an isolated pair of neutral H and Sc atoms, lowest electronic state found, classical scattering by the repulsive part of the potential, by centre-of-mass energy; scalar-relativistic Hartree-Fock (remark: not checked against measurements); transport cross-section σtr at E = 100 eV 0.817 Å²; transport cross-section σtr at E = 300 eV 0.356 Å²; transport cross-section σtr at E = 1000 eV 0.107 Å²; transport cross-section σtr at E = 3000 eV 0.0282 Å²
isolated neutral Cd–Ta atom pair, lowest-energy state found, classical scattering from the repulsive branch, as a function of c.m. collision energy; scalar-relativistic MP2 (remark: not checked against measurements); transport cross-section σtr at E = 100 eV 5.26 Å²; transport cross-section σtr at E = 300 eV 3.41 Å²
an isolated pair of neutral N and P atoms, lowest electronic state found, classical scattering by the repulsive part of the potential, by centre-of-mass energy; scalar-relativistic r2SCAN (remark: not checked against measurements); transport cross-section σtr at E = 100 eV 2.01 Å²; transport cross-section σtr at E = 300 eV 1.04 Å²; transport cross-section σtr at E = 1000 eV 0.428 Å²; transport cross-section σtr at E = 3000 eV 0.165 Å²
isolated neutral Be–Sn atom pair, lowest-energy state found, classical scattering from the repulsive branch, as a function of c.m. collision energy; scalar-relativistic LDA (remark: not checked against measurements); transport cross-section σtr at E = 100 eV 2.45 Å²; transport cross-section σtr at E = 300 eV 1.34 Å²; transport cross-section σtr at E = 1000 eV 0.588 Å²; transport cross-section σtr at E = 3000 eV 0.244 Å²
isolated neutral Mn–Lu atom pair, lowest-energy state found, classical scattering from the repulsive branch, as a function of c.m. collision energy; scalar-relativistic PBE0 (remark: not checked against measurements); transport cross-section σtr at E = 100 eV 3.81 Å²; transport cross-section σtr at E = 300 eV 2.50 Å²; transport cross-section σtr at E = 1000 eV 1.47 Å²; transport cross-section σtr at E = 3000 eV 0.813 Å²
isolated neutral Se–Tl atom pair, lowest-energy state found, classical scattering from the repulsive branch, as a function of c.m. collision energy; scalar-relativistic ωB97M-V (remark: not checked against measurements); transport cross-section σtr at E = 100 eV 5.05 Å²; transport cross-section σtr at E = 300 eV 3.29 Å²; transport cross-section σtr at E = 1000 eV 1.89 Å²; transport cross-section σtr at E = 3000 eV 1.03 Å²
an isolated pair of neutral O and I atoms, lowest electronic state found, classical scattering by the repulsive part of the potential, by centre-of-mass energy; scalar-relativistic LDA (remark: not checked against measurements); transport cross-section σtr at E = 100 eV 3.13 Å²; transport cross-section σtr at E = 300 eV 1.88 Å²; transport cross-section σtr at E = 1000 eV 0.915 Å²; transport cross-section σtr at E = 3000 eV 0.419 Å²
isolated neutral Ge–Kr atom pair, lowest-energy state found, classical scattering from the repulsive branch, as a function of c.m. collision energy; scalar-relativistic LDA (remark: not checked against measurements); transport cross-section σtr at E = 100 eV 4.27 Å²; transport cross-section σtr at E = 300 eV 2.56 Å²; transport cross-section σtr at E = 1000 eV 1.40 Å²; transport cross-section σtr at E = 3000 eV 0.734 Å²
isolated neutral Be–Cu atom pair, lowest-energy state found, classical scattering from the repulsive branch, as a function of c.m. collision energy; scalar-relativistic LDA (remark: not checked against measurements); transport cross-section σtr at E = 100 eV 1.67 Å²; transport cross-section σtr at E = 300 eV 0.909 Å²; transport cross-section σtr at E = 1000 eV 0.383 Å²; transport cross-section σtr at E = 3000 eV 0.153 Å²
isolated neutral Sc–Sn atom pair, lowest-energy state found, classical scattering from the repulsive branch, as a function of c.m. collision energy; scalar-relativistic MP2 (remark: not checked against measurements); transport cross-section σtr at E = 100 eV 4.65 Å²; transport cross-section σtr at E = 300 eV 2.76 Å²; transport cross-section σtr at E = 1000 eV 1.43 Å²; transport cross-section σtr at E = 3000 eV 0.723 Å²
isolated neutral Co–Ag atom pair, lowest-energy state found, classical scattering from the repulsive branch, as a function of c.m. collision energy; scalar-relativistic LDA (remark: not checked against measurements); transport cross-section σtr at E = 100 eV 4.04 Å²; transport cross-section σtr at E = 300 eV 2.53 Å²; transport cross-section σtr at E = 1000 eV 1.40 Å²; transport cross-section σtr at E = 3000 eV 0.763 Å²
isolated neutral Zn–Ta atom pair, lowest-energy state found, classical scattering from the repulsive branch, as a function of c.m. collision energy; scalar-relativistic r2SCAN (remark: not checked against measurements); transport cross-section σtr at E = 100 eV 4.33 Å²; transport cross-section σtr at E = 300 eV 2.77 Å²; transport cross-section σtr at E = 1000 eV 1.60 Å²; transport cross-section σtr at E = 3000 eV 0.903 Å²
isolated neutral Zr–In atom pair, lowest-energy state found, classical scattering from the repulsive branch, as a function of c.m. collision energy; scalar-relativistic LDA (remark: not checked against measurements); transport cross-section σtr at E = 100 eV 5.17 Å²; transport cross-section σtr at E = 300 eV 3.23 Å²; transport cross-section σtr at E = 1000 eV 1.83 Å²; transport cross-section σtr at E = 3000 eV 0.979 Å²
isolated neutral S–Pb atom pair, lowest-energy state found, classical scattering from the repulsive branch, as a function of c.m. collision energy; scalar-relativistic Hartree-Fock (remark: not checked against measurements); transport cross-section σtr at E = 100 eV 4.56 Å²; transport cross-section σtr at E = 300 eV 2.78 Å²; transport cross-section σtr at E = 1000 eV 1.49 Å²; transport cross-section σtr at E = 3000 eV 0.755 Å²
an isolated pair of neutral Sr and Ag atoms, lowest electronic state found, classical scattering by the repulsive part of the potential, by centre-of-mass energy; scalar-relativistic CCSD(T) (remark: not checked against measurements); transport cross-section σtr at E = 100 eV 4.84 Å²; transport cross-section σtr at E = 300 eV 3.09 Å²; transport cross-section σtr at E = 1000 eV 1.77 Å²; transport cross-section σtr at E = 3000 eV 0.928 Å²
isolated neutral Ar–Co atom pair, lowest-energy state found, classical scattering from the repulsive branch, as a function of c.m. collision energy; scalar-relativistic MP2 (remark: not checked against measurements; less sure, as one determinant describes the pair poorly; far from CCSD(T), as second order isn't enough); transport cross-section σtr at E = 100 eV 2.99 Å²; transport cross-section σtr at E = 300 eV 1.79 Å²; transport cross-section σtr at E = 1000 eV 0.958 Å²; transport cross-section σtr at E = 3000 eV 0.456 Å²
an isolated pair of neutral Mo and I atoms, lowest electronic state found, classical scattering by the repulsive part of the potential, by centre-of-mass energy; scalar-relativistic ωB97M-V (remark: not checked against measurements); transport cross-section σtr at E = 100 eV 5.68 Å²; transport cross-section σtr at E = 300 eV 3.56 Å²; transport cross-section σtr at E = 1000 eV 1.94 Å²; transport cross-section σtr at E = 3000 eV 1.05 Å²
isolated neutral Cd–Ir atom pair, lowest-energy state found, classical scattering from the repulsive branch, as a function of c.m. collision energy; scalar-relativistic r2SCAN (remark: not checked against measurements); transport cross-section σtr at E = 100 eV 5.47 Å²; transport cross-section σtr at E = 300 eV 3.58 Å²; transport cross-section σtr at E = 1000 eV 2.08 Å²; transport cross-section σtr at E = 3000 eV 1.18 Å²
isolated neutral Sr–Pt atom pair, lowest-energy state found, classical scattering from the repulsive branch, as a function of c.m. collision energy; scalar-relativistic PBE0 (remark: not checked against measurements); transport cross-section σtr at E = 100 eV 4.98 Å²; transport cross-section σtr at E = 300 eV 3.31 Å²; transport cross-section σtr at E = 1000 eV 1.93 Å²; transport cross-section σtr at E = 3000 eV 1.07 Å²
isolated neutral Ca–La atom pair, lowest-energy state found, classical scattering from the repulsive branch, as a function of c.m. collision energy; scalar-relativistic r2SCAN (remark: not checked against measurements); transport cross-section σtr at E = 100 eV 4.82 Å²; transport cross-section σtr at E = 300 eV 2.89 Å²; transport cross-section σtr at E = 1000 eV 1.46 Å²; transport cross-section σtr at E = 3000 eV 0.739 Å²
isolated neutral Xe–Ba atom pair, lowest-energy state found, classical scattering from the repulsive branch, as a function of c.m. collision energy; scalar-relativistic ωB97M-V (remark: not checked against measurements); transport cross-section σtr at E = 100 eV 7.14 Å²; transport cross-section σtr at E = 300 eV 4.20 Å²; transport cross-section σtr at E = 1000 eV 2.22 Å²; transport cross-section σtr at E = 3000 eV 1.16 Å²
isolated neutral Se–Pb atom pair, lowest-energy state found, classical scattering from the repulsive branch, as a function of c.m. collision energy; scalar-relativistic r2SCAN (remark: not checked against measurements); transport cross-section σtr at E = 100 eV 5.15 Å²; transport cross-section σtr at E = 300 eV 3.34 Å²; transport cross-section σtr at E = 1000 eV 1.92 Å²; transport cross-section σtr at E = 3000 eV 1.05 Å²
isolated neutral B–Y atom pair, lowest-energy state found, classical scattering from the repulsive branch, as a function of c.m. collision energy; scalar-relativistic Hartree-Fock (remark: not checked against measurements); transport cross-section σtr at E = 100 eV 2.47 Å²; transport cross-section σtr at E = 300 eV 1.36 Å²; transport cross-section σtr at E = 1000 eV 0.599 Å²; transport cross-section σtr at E = 3000 eV 0.248 Å²
an isolated pair of neutral P and Au atoms, lowest electronic state found, classical scattering by the repulsive part of the potential, by centre-of-mass energy; scalar-relativistic r2SCAN (remark: not checked against measurements); transport cross-section σtr at E = 100 eV 4.02 Å²; transport cross-section σtr at E = 300 eV 2.57 Å²; transport cross-section σtr at E = 1000 eV 1.37 Å²; transport cross-section σtr at E = 3000 eV 0.697 Å²